| crystal | symmetry | case | theory | frequency of the lowest Γ-point optical mode (negative values denote imaginary frequencies) [cm^-1] |
|---|---|---|---|---|
| potarite (HgPd) | P4/mmm | shear strain of +3% between the [100] and [001] directions | PBEsol | 122.1 |